DFT results

Crystal & Space group & Theory & Remark & Extinction coefficient κ (λ = 193 nm) \\
\hline
Ta2O5 & C2/m & HSE06 hybrid DFT & doubtful: two programs disagree under PBEsol & 0.580 \\
Mg2SiSe4 & P-3m1, trigonal & DFT (PBEsol) & - & 2.201 \\